compound  symmetry  system  theory  strain energy per atom [meV/atom]  shear stress [GPa]
Sc4VN5  R-3m  +6.75% shear strain between [11-20] and [0001]  MACE-MPA-0 (machine-learned potential)  22.35  9.983